[r²SCAN with semicore states] amorphous In-Zn oxide (In:Zn = 1:5), Zn atom (bonded to 4 O at 1.92 to 2.15 Å), defect-free, quenched sample 1 (remark: such values missed their lab check; a learned potential made the glass): C_Q(⁶⁷Zn) = 20.2 MHz
[DFT-r2SCAN] amorphous In-Zn oxide (In:Zn = 1:1), Zn atom (bonded to 4 O; 3.83 Å from the defect) at an O vacancy (charge 0; the missing O was bonded to 3 In and 1 Zn; nearest metals Zn at 1.9 Å, In at 2.1 Å, In at 2.2 Å, In at 2.7 Å and Zn at 3.3 Å) (remark: such values missed their lab check; a learned potential made the glass; the structure isn't a minimum in HSE06; it may ionize in a larger cell): C_Q(⁶⁷Zn) = 29.0 MHz, asymmetry η_Q of the quadrupole coupling tensor = 0.24